Computed values

## RuCp2 adsorbed on Ru(10-15) precovered with 8.9 O per nm², 1.69 nm² cell
rev-vdW-DF2 results
remark: the layer rearranges into a higher form than its reference, and a lower one may exist; an adsorbate's ring lies on the surface, and has nearly left its metal; the layer has a lower arrangement that the search missed; the search may have missed a lower arrangement of the layer
shortest Ru-Ru bond length at the adsorbate/surface interface: 2.47 Å
nearest surface Ru distance from adsorbate C: 2.19 Å
r_max(C–C), adsorbate-internal bonds: 1.51 Å
longest Ru-C bond length in the adsorbate: 2.49 Å